{"formula": "[Nb(SO4)(OH)3(H2O)2] dissolved in water", "case": "distorted octahedral, singlet, ligand bound by 1 sulfuryl O; ligand, in any protonation state: sulfate", "xc": "ωB97M-V/SMD//B3LYP-D4 with no outer waters", "Wiberg bond order from Nb to the ligand's sulfuryl O": 0.67, "lowest Wiberg bond order from Nb to hydroxide": 1.02, "highest Wiberg bond order from Nb to hydroxide": 1.06, "lowest Wiberg bond order from Nb to water": 0.31, "highest Wiberg bond order from Nb to water": 0.34}